Calculated properties

LDA gives the P$_\text{O}$ defect (site 1 of 2) in rhombohedral ordered In$_{1.5}$Ga$_{0.5}$O$_{3}$ (R3) (8.33% P doping) a computed E$_{gap}$ (HOMO-LUMO) of 0.000 eV.

PBEsol gives the P$_\text{C}$ defect (site 1 of 2) in monoclinic ordered Si$_{1.5}$Ge$_{0.5}$C (P2$_{1}$) (1 of 8 replaced) a computed E$_{gap}$ (HOMO-LUMO) of 0.000 eV.

r2SCAN gives the Sc$_\text{W}$ defect (site 2 of 2) in trigonal WMoS$_{2}$Se$_{2}$ (P3m1) (1 of 8 replaced) a computed E$_{gap}$ (HOMO-LUMO) of 0.000 eV.

HSE06 predicts that Sr substituting for Ca (4-fold site) in Ca2Sn (Pnma) (1 in 16) (remark: doubtful: the step to a band edge, which was taken from another method's bands, may not hold here) has a computed E$_{gap}$ (HOMO-LUMO) of 0.000 eV.

PBEsol gives the Bi$_\text{Se}$ defect (next to 3 Hg and 1 Zn) in trigonal HgZn$_{5}$Se$_{2}$Te$_{4}$ (P3m1) (1 of 6 replaced) a computed E$_{gap}$ (HOMO-LUMO) of 0.000 eV.

optB88-vdW gives Cu substituting for Zn in CdZnO2 (Pmn21) (1 in 8) a computed E$_{gap}$ (HOMO-LUMO) of 0.000 eV.

HSEsol predicts that the Bi$_\text{Ca}$ defect in tetragonal SrCaTi$_{2}$O$_{6}$ (I$\bar{4}$2m) (1 of 4 replaced) has a computed E$_{gap}$ (HOMO-LUMO) of 0.000 eV and a maximum local spin moment of 0.139 Bohr magnetons.

PBE+D3(BJ) predicts that the Sb$_\text{Se}$ defect in hexagonal SnSSe (P6$_{3}$mc) (ε$_{biaxial}$ = +1.6%, strain plane (0001) in the ordered-cell basis, Sb doping level 12.5%) has a computed E$_{gap}$ (HOMO-LUMO) of 0.000 eV.

PBE0@PBE gives the Cl$_\text{S}$ defect (site 3 of 4) in a sheet of Mo$_{3}$S$_{4}$Se$_{2}$ (1 of 12 replaced) a computed E$_{gap}$ (HOMO-LUMO) of 1.525 eV, a total spin moment per cell of 1 Bohr magnetons and a maximum local spin moment of 0.568 Bohr magnetons.

revPBE+D3(BJ) predicts that the Ge$_\text{Ga}$ defect in orthorhombic GaInAsSb (Pmm2) (25% Ge doping) has a computed E$_{gap}$ (HOMO-LUMO) of 0.000 eV.

PBEsol+D3 predicts that the In$_\text{Ga}$ defect in 2H β-GaSe (1 of 16 replaced) has a computed E$_{gap}$ (HOMO-LUMO) of 0.795 eV.

WC predicts that a neutral P interstitial in NiSi3P4 (I-42m) (32-atom cell) has a computed E$_{gap}$ (HOMO-LUMO) of 0.000 eV.

HSE06@PBE gives the Si$_\text{B}$ defect in monoclinic NaMgBO$_{3}$ (C2/c) (1 of 6 replaced) a computed E$_{gap}$ (HOMO-LUMO) of 2.285 eV, a total spin moment per cell of 1 Bohr magnetons and a maximum local spin moment of 0.238 Bohr magnetons.

PBE+D3 predicts that the As$_\text{Ag}^{0}$ defect in trigonal Ca$_{3}$Ag$_{3}$PAs$_{2}$ (P3) (supercell size: 27 atoms) has a computed E$_{gap}$ (HOMO-LUMO) of 0.000 eV.

PBEsol predicts that the Ga$_\text{Ge}$ defect in a sheet of GeTe (25% Ga doping) has a computed E$_{gap}$ (HOMO-LUMO) of 0.000 eV.

r2SCAN gives the Si$_\text{Al}$ defect (next to 3 As and 1 Sb) in trigonal Al$_{3}$PAsSb (P3m1) (3.7% Si doping) a computed E$_{gap}$ (HOMO-LUMO) of 0.000 eV.

PBEsol gives the B$_\text{i}^{0}$ defect in tetragonal ZrSiTe (P4/nmm) (supercell size: 24 atoms) a computed E$_{gap}$ (HOMO-LUMO) of 0.000 eV.

revPBE gives the Se$_\text{Bi}$ defect (next to 2 La, 7 Li and 1 Y) in monoclinic Li$_{6}$LaYBi$_{4}$ (P2/m) (1 of 8 replaced) a computed E$_{gap}$ (HOMO-LUMO) of 0.000 eV.

LDA predicts that chalcopyrite AgInSe2 (I-42d) (remark: doubtful: the k-points may have missed a band edge, or a crossing of bands) has a computed E$_{gap}$ (HOMO-LUMO) of 0.160 eV.

PBEsol predicts that the Br$_\text{Se}$ defect (site 5 of 5) in triclinic TeSe$_{5}$ (P1) (20% Br doping) has a computed E$_{gap}$ (HOMO-LUMO) of 0.000 eV.

vdW-DF-cx gives the Vac$_\text{W}^{0}$ defect in rhombohedral ordered W$_{0.5}$Mo$_{0.5}$S$_{2}$ (R3m) (supercell size: 24 atoms) a computed E$_{gap}$ (HOMO-LUMO) of 0.000 eV.

r2SCAN gives the Mn$_\text{Zn}$ defect (site 2 of 4) in trigonal MgCdZn$_{4}$O$_{6}$ (P3m1) (6.25% Mn doping) a computed E$_{gap}$ (HOMO-LUMO) of 0.117 eV.

PBE predicts that the N$_\text{i}^{0}$ defect in rhombohedral YSc$_{3}$AlN$_{5}$ (R3m) (supercell size: 30 atoms) (remark: doubtful: the moment doesn't fit the electron count, so bands are partly filled on this k-mesh) has a computed E$_{gap}$ (HOMO-LUMO) of 0.000 eV.

r2SCANh predicts that N substituting for O (next to 1 W) in tetragonal WO3 (P4/ncc) (4.17% N) has a computed E$_{gap}$ (HOMO-LUMO) of 0.000 eV and a total spin moment per cell of 1 Bohr magnetons.